scalar-relativistic Hartree-Fock run on single gas-phase pair of neutral Ta and Os atoms, pair energy minus the sum of the isolated-atom energies, lowest state found (remark: not checked against measurements; lacks spin-orbit coupling, which matters here) finished: V(r = 1.1 Å) = 163.6 eV, V(r = 1.2 Å) = 98.53 eV, V(r = 1.3 Å) = 59.09 eV, V(r = 1.4 Å) = 35.10 eV, V(r = 1.5 Å) = 20.51 eV, V(r = 1.6 Å) = 11.86 eV
scalar-relativistic CCSD(T) run on an isolated pair of neutral Sr and Xe atoms, lowest electronic state found, relative to the separate atoms (remark: not checked against measurements) finished: V(r = 2.6 Å) = 1.967 eV, V(r = 2.8 Å) = 1.137 eV, V(r = 3 Å) = 0.688 eV, V(r = 3.25 Å) = 0.392 eV, V(r = 3.5 Å) = 0.233 eV, V(r = 3.75 Å) = 0.137 eV